{"formula": "CuMnSrTe3", "sg": "P21/m, No. 11", "case": "neutral tellurium-site vacancy (next to 3 Cu and 1 Mn), 24-atom cell", "xc": "DFT (LDA)", "average DOS within approximately ±0.4 eV of the Fermi level [states/eV per atom]": 0.454, "spin polarization around the Fermi energy [%]": 57.23, "total magnetization of the cell [μB]": 16.26, "highest spin moment of any atom [μB]": 3.941}
{"formula": "Ru2NiCu", "sg": "P2/m", "case": "neutral Ni-on-Cu antisite, 32-atom cell", "xc": "r2SCAN+rVV10", "average DOS within approximately ±0.4 eV of the Fermi level [states/eV per atom]": 1.200}
{"formula": "GeTe2Y3", "sg": "Immm, No. 71", "case": "neutral yttrium-site vacancy (site 1 of 2), 30-atom cell", "xc": "DFT-r2SCAN", "average DOS within approximately ±0.4 eV of the Fermi level [states/eV per atom]": 0.211}
{"formula": "Ni6PdPt", "sg": "P4/mmm, No. 123", "case": "cobalt atom occupying a palladium lattice site, 1 in 4", "xc": "DFT-PBEsol", "average DOS within approximately ±0.4 eV of the Fermi level [states/eV per atom]": 1.466, "spin polarization around the Fermi energy [%]": -56.46, "total magnetization of the cell [μB]": 20.09, "highest spin moment of any atom [μB]": 1.879}
{"formula": "RuNiCu", "sg": "P3m1", "xc": "r2SCAN+rVV10", "average DOS within approximately ±0.4 eV of the Fermi level [states/eV per atom]": 1.122}
{"formula": "LiW15", "sg": "R-3m, No. 166", "case": "close pair", "xc": "r2SCAN+SOC", "average DOS within approximately ±0.4 eV of the Fermi level [states/eV per atom]": 0.418}
{"formula": "AuCu2Pt9", "sg": "P4/mmm, No. 123", "xc": "DFT-PBEsol", "average DOS within approximately ±0.4 eV of the Fermi level [states/eV per atom]": 0.901}
{"formula": "AgPd2Sr5", "sg": "Fmmm, No. 69", "case": "neutral strontium-site vacancy (3-fold site), 32-atom cell", "xc": "DFT-PBEsol", "remark": "doubtful: it relaxed to a cell whose proportions differ from the given one's by over 8%", "average DOS within approximately ±0.4 eV of the Fermi level [states/eV per atom]": 0.608}
{"formula": "dititanium carbide (Ti2C)", "sg": "Fd-3m, No. 227", "xc": "DFT-PBEsol", "average DOS within approximately ±0.4 eV of the Fermi level [states/eV per atom]": 0.521}
{"formula": "hexagonal zirconium(II) oxide", "sg": "P-62m, No. 189", "case": "ruthenium atom occupying a zirconium lattice site (6-fold site), 1 in 18", "xc": "DFT-HSE06", "average DOS within approximately ±0.4 eV of the Fermi level [states/eV per atom]": 0.166}
{"formula": "Ba7Bi2LaSe4", "sg": "P1, No. 1", "case": "middle pair", "xc": "DFT-PBEsol", "average DOS within approximately ±0.4 eV of the Fermi level [states/eV per atom]": 0.744, "energy change ΔE on forming the pair from isolated defects [eV]": -0.064}
{"formula": "CaIr2Sn2", "sg": "Cmme, No. 67", "case": "strontium atom occupying a calcium lattice site, 1 in 6", "xc": "DFT-HSE06", "average DOS within approximately ±0.4 eV of the Fermi level [states/eV per atom]": 0.381}
{"formula": "MgNi", "sg": "P63/mmc, No. 194", "case": "neutral magnesium-on-nickel antisite defect, 36-atom cell", "xc": "TASK", "average DOS within approximately ±0.4 eV of the Fermi level [states/eV per atom]": 0.610}
{"formula": "PtIn2", "sg": "Fm-3m", "xc": "optB88-vdW", "average DOS within approximately ±0.4 eV of the Fermi level [states/eV per atom]": 0.396}
{"formula": "CaLa2O6Rh", "sg": "R-3, No. 148", "xc": "DFT-r2SCAN", "average DOS within approximately ±0.4 eV of the Fermi level [states/eV per atom]": 0.370, "spin polarization around the Fermi energy [%]": -79.76, "highest spin moment of any atom [μB]": 0.573}
{"formula": "Ru2B3", "sg": "P63/mmc", "case": "Pb substituting for Ru, 1 in 16", "xc": "DFT-r2SCAN", "average DOS within approximately ±0.4 eV of the Fermi level [states/eV per atom]": 0.263}